trigonal LaScGeN2O2 (No. 156); MS-PBEl; formation energy: -1.60 eV per atom
tetragonal Rb2NbSeCl5 (No. 107); LAK (remark: doubtful: it includes the strain energy of another functional's geometry); formation energy: -1.82 eV per atom
BaTiAs2O8 (C2/m); r²SCAN; formation energy: -2.32 eV per atom
CaAuAg3 (I4mm); r²SCAN; formation energy: -0.27 eV per atom
orthorhombic MoCoB2 (No. 62); PBEsol; formation energy: -0.45 eV per atom
Ti2Sn2S7Se (P3m1); LDA (remark: doubtful: it includes the strain energy of another functional's geometry); formation energy: -0.91 eV per atom
orthorhombic TaVB4 (No. 51); r²SCAN; formation energy: -0.70 eV per atom
rhombohedral PdPt2Si4 (No. 166); r²SCAN; formation energy: -0.48 eV per atom